gas-phase dissociative electron attachment e⁻ + SbMe2 → SbMe⁻ + CH3 / B2GP-PLYP-D3(BJ)//ωB97X-D3(BJ) (remark: not checked against measurements) / 0 K thermochemical threshold energy: 1.27 eV
dimerized Si(100) (2×1) with a single Cl chemisorbed on every dimer atom, one impact of a neutral 25 eV Ar atom, incident along the normal, aimed at a point 0.1 Å from the highest Si atom, on a line that passes 0.75 Å from Cl 1.9 Å above the top and 0.10 Å from Si at the top, slab at 0 K, depths below the host's highest atom, negative above it / r2SCAN molecular dynamics (remark: one trajectory, not a mean) / distance from the projectile to the nearest atom at 1.2 fs: 3.65 angstrom / distance from the projectile to the nearest atom at 7.1 fs: 3.02 angstrom / distance from the projectile to the nearest atom at 13 fs: 2.40 angstrom / distance from the projectile to the nearest atom at 19.3 fs: 1.87 angstrom / distance from the projectile to the nearest atom at 23.8 fs: 1.69 angstrom / distance from the projectile to the nearest atom at 29.6 fs: 1.89 angstrom
polar orthorhombic HfO$_2$ (space group 29) with a cation-site Si fraction of 6.25%, (111) film, ε$_{xx}$ = ε$_{yy}$ = +1%, single SQS cell (Hf$_{30}$Si$_2$O$_{64}$) / DFT-LDA (remark: not checked against measurements) / direction-averaged clamped-strain static permittivity: 24.5 / out-of-plane static dielectric constant at fixed strain: 25.3 / orientationally averaged ε$_∞$: 5.06 / static dielectric tensor component ε$_{11}$ at fixed strain, with 1 along the long axis a: 19.4 / static dielectric constant along b at fixed strain: 27.2 / static dielectric constant along the polar c axis at fixed strain: 27.0
aqueous [Fe(CH3O3S)(H2O)5]²⁺, octahedral, sextet, ligand bound by 1 sulfuryl O; ligand, in any protonation state: methanesulfonate / ωB97M-V/SMD//B3LYP-D4 with no outer waters / Wiberg bond order from Fe to the ligand's sulfuryl O: 0.41 / lowest Wiberg index between iron and an aqua ligand: 0.23 / max Wiberg BO for Fe–aqua bonds: 0.27
cleavage of the Si–C bond in Si(OSiH$_3$)$_2$(OH)-CH$_3$, a molecular model of low-k organosilicate glass, by aqueous HF, explicit solvation by 3 further H2O, 1 mol dm⁻³ etchant, by an associative mechanism / ωB97M-V/SMD//B3LYP-D4 (remark: this method missed its lab check; the change with temperature is unreliable) / activation free energy at 80 °C (largest rise from the reactants or any earlier minimum): 183.5 kJ mol⁻¹ / log10 of the per-bond transition state theory rate in s⁻¹ at 80 °C in 1 M etchant: -14.3
gaseous AlF3(NCMe)⁺, doublet, cation of: (acetonitrile)trifluoroaluminium / ωB97X-D3(BJ) / highest fluorine atomic spin population (Hirshfeld): 0.50 / Hirshfeld spin population on the acetonitrile ligand: 0.00
bare TiN(100), reaction C5H13O2Si* + H2 → C5H14O2Si + H* at a full inhibitor layer of trimethoxy(propyl)silane (bound by Si(nPr)(OMe)3 → SiC5H13O2* + CH3O*; 1.7 per nm²), 1.78 nm² cell / r2SCAN+rVV10 / lower limit on the imaginary-mode wavenumber at the TS: 1204 cm^-1 / zero-point vibrational energy (ZPVE) correction to the transition-state energy vs separated reactants: 0.01 eV
the first transition state in the aqueous cleavage of the Si-O bond of Si(OH)3-OTi(OH)3 (a cluster model of a silicate of Ti) by HF, 3 further explicit waters, etchant at 1 mol/L, associative path; at this point: Si-F forms / ωB97M-V/SMD//B3LYP-D4 / WBI of the Si–O bond to the leaving group: 0.69 / intrinsic atomic orbital partial charge on the central silicon atom: 1.90 e / leaving O atom charge (IAO): -0.86 e / Si-F WBO (bond being formed): 0.25